{"compound": "ordered BeTe0.5S0.5", "space_group": "I-42d", "method": "r²SCAN + spin-orbit coupling", "valence split off energy [eV]": 0.57, "valence spin splitting [meV]": 0.00, "valence spin splitting coefficient α [eV Å]": 0.11, "conduction spin splitting [meV]": 0.00}
{"compound": "Tm6Mn23", "space_group": "Fm-3m", "method": "r²SCAN", "states at the Fermi level [per eV per atom]": 0.44}